Formula, Space group, System, Functional, Volume per atom of the crystalline phase at the predicted melting temperature (DFT-MD) [Å^3/atom]
AlPt2Sr2, Immm, "temperature: melting, phases: both", "ab initio molecular dynamics (r²SCAN, at a learned potential's melting point)", 25.04